First-principles data

CHGNet 0.3.0 (machine-learned potential) predicts that monoclinic Mg4HgPbSe4Te2 (Cm, monoclinic) ((010) biaxial strain, ε = +3%) has a volume of 31.6 Å³/atom.
PET-OMat-S+D3(BJ) (machine-learned potential) predicts that ilmenite-type zinc metastannate has a volume of 11.7 Å³/atom.